Calculated properties

When YAg₆F₁₂ (R-3, #148) is calculated with DFT-HSE06, the calculated smallest valence-to-conduction band separation at the same k-point is 0.33 eV.

When Y₃Fe₈Ni (R-3m, #166) is calculated with DFT-r2SCAN, the saturation magnetisation μ_0M_s is 1.15 T and the spin polarization at EF is -35 %.

We ran DFT-r2SCAN on BaNiRuAs₂ (I-4m2, #119) and found that its average spin moment ms per Ni site including the moments it induces is 0.52 μB.

We ran DFT-r2SCAN on ZnSnWO₆ (P-31c, #163) and found that its nearest-neighbour W–O distance is 1.92 Å, its nearest-neighbour Sn–O distance is 2.07 Å and its nearest-neighbour Zn–O distance is 2.09 Å.